Computed values

Si: silicon with 1 As and 1 B added, and 3 Si removed, structure 8d7556 was studied in r2SCAN, where its energy from the start equals -0.43 eV.